First-principles data

Calculations on a neutral P vacancy (next to 2 Al and 2 In) in In4AlP3As2 (Imm2) (30-atom cell) with r2SCAN yield a mean radial shift ⟨Δr⟩ of the defect's first neighbours (negative if inward) of -0.088 Å and a largest atomic shift in the host crystal of 0.493 Å.
With rVV10, we obtain for a 2D slab of RhBiBr₆ (C2, No. 5) (3-layer-thick film) an energy of cleavage of 0.26 J/m^2.
Calculations on the (010) face of ordered Hf₀.₅Zr₀.₅Ge (Pmc2₁, No. 26) (d_slab = 16.0 Å) with r2SCAN yield a DOS near E_F (about ±0.2 eV) of 0.587 states/eV per atom.
Calculations on Sn₅GaAu₄Pt₂ (P1, No. 1) (intermediate pair) with HSE06 yield a DOS near E_F (about ±0.4 eV) of 0.304 states/eV per atom.
Calculations on tellurium incorporated on the sulfur sublattice (TeS) (4-fold site) in Zr₅S₈ (R-3m, No. 166) (substitution level 1/32) with PBEsol yield a DOS near E_F (about ±0.4 eV) of 0.415 states/eV per atom.
With r2SCAN, we obtain for W₄TaTi (Cmmm, No. 65) an atomic volume of 16.2 A^3/atom.
Calculations on W₄V₅Ta (P4/mmm, No. 123) with r2SCAN yield an atomic volume of 14.7 A^3/atom.
With r²SCAN+rVV10, we obtain for a neutral palladium-on-titanium antisite (PdTi) in PdTiMg (P4/nmm, No. 129) (calculated in a cell of 54 atoms) a DOS near E_F (about ±0.4 eV) of 0.532 states/eV per atom.